First-principles data

Crystal, Space group, Method, CIE L*, Redness (a*), CIELAB b*, C* (CIELAB color)
V5Fe, No. 65, r²SCAN, 83, 0.00, 7, 7
MgTiRhIn, P4mm, r²SCAN, 77, 1, -3, 3
Pt6Cu5Ga, No. 71, r²SCAN, 79, 2, 1, 2
Y4SiI5, No. 12, r²SCAN+rVV10, 59, -2, 15, 15
Y3MgAgAu2Cd2, No. 38, r²SCAN, 82, -2, 5, 5
Ni2ZnIn2, Immm, r²SCAN, 76, 1, 3, 4
Gd2Pd6Si, R-3m, r²SCAN, 79, -3, 3, 4
Ta2W3Mo, Cmmm, r²SCAN, 78, 3, 1, 3
MgPd4Pt2, No. 12, r²SCAN, 86, 1, 4, 4
Sc6GeAs3P2, No. 12, r²SCAN, 69, -1, 0.00, 1
NiGeP3, No. 9, r²SCAN, 73, 0.00, 3, 3
Pd2SnBi, No. 57, r²SCAN, 86, 2, 8, 9
Sc4AuGaO, Cmcm, r²SCAN, 77, 0.00, 6, 6
NbRh, No. 10, r²SCAN, 82, 1, 2, 2
CaYAgAl, No. 216, r²SCAN, 72, 2, -3, 3
Nb4CoGe, P4/mcc, r²SCAN, 80, 1, 2, 2
TiAl, Pnma, r²SCAN, 78, -1, 0.00, 1
Li5Zn2Al2, P-3m1, r²SCAN, 68, 18, -4, 19
LaPt2Au4, I4/mmm, r²SCAN, 76, 5, 4, 6
NaTeBr4, Cccm, r²SCAN+rVV10, 66, 10, 8, 13
Sr2Ni3CuSn4, No. 115, r²SCAN, 75, 3, 8, 9
La2Cu3Zn6, No. 189, r²SCAN, 84, 0.00, 5, 5
Zr7Bi2, No. 189, r²SCAN, 78, 2, 5, 5
NiZn2Ga, P63/mmc, r²SCAN, 79, -3, -2, 3